Calculated properties

Q: What does r²SCAN+SOC give for positive charge carriers (holes) in Cu3VTe3S [R3m] (remark: The undoped crystal's own electrons and holes change the coefficient by 10 μV/K or more up to 10¹⁸ per cm³ at 600 K and up to 10¹⁹ at 900 K, and the second set's often at heavier doping and lower temperature too. Those values hang on the gap, and on giving electrons and holes the same relaxation time. r2SCAN usually makes a gap too narrow. HSE06 gives these bands a gap of 0.99 eV)?
A: The highest power factor over relaxation time (300 K) is 8.1 ×10¹⁰ W/(m K² s), the highest power factor over relaxation time (600 K) is 23 ×10¹⁰ W/(m K² s) and the highest power factor over relaxation time (900 K) is 35 ×10¹⁰ W/(m K² s).

Q: What does r²SCAN+U and HSE06 give for CrZrTaO6 [P42nm]?
A: The highest polar longitudinal frequency is 803 cm-1.